Simulation summary

OH-terminated amorphous SiO₂ (4.1 OH nm⁻²), band of the Mo-O stretch of O bonded to Mo (one mode per cell) at the reacting site before the step O-H* + O-MoOCl3* → (O)2MoOCl2* + HCl (earlier: MoOCl4 binds at O-H and loses Cl as HCl), 1.5 nm² supercell by r2SCAN+rVV10 (remark: such values missed their lab check in r2SCAN+rVV10; one small patch, and a learned potential made the glass) -> harmonic normal-mode frequency 1054 1/cm, ω_harm (D in place of H) 1053 1/cm
hafnium(IV) oxide (HfO₂) (Pca2₁), substitutional W impurity at the Hf site (W_Hf), charge state 0, total spin 1, approximate point group C1 by r2SCAN on HSE06 geometries (remark: the electron may be partly the host's own) -> summed spin population Σρ(Hf) 0.08 electrons, summed spin population Σρ(O) 0.43 electrons, summed spin population Σρ(W) 1.49 electrons
ZrF₄ bulk phase (C2/c), etch reaction ZrF4(s) + 3 CH3COOH(g) → ZrF(CH3COO)3(g) + 3 HF(g) by ωB97M-V//r2SCAN+rVV10 (remark: only r2SCAN+rVV10 has a lab check's verdict) -> overall reaction energy, normalised to the number of atoms removed 2.79 eV
cyclo[C(CO)CHCHCHCH] surface species on iridium (100) by optB88-vdW//rev-vdW-DF2 (remark: the same calculation in rev-vdW-DF2 missed its lab check on binding energies) -> harmonic free energy of adsorption at 10 Pa and 200 °C -2.46 eV, harmonic free energy of adsorption at 10 Pa and 300 °C -2.16 eV, harmonic free energy of adsorption at 10 Pa and 400 °C -1.87 eV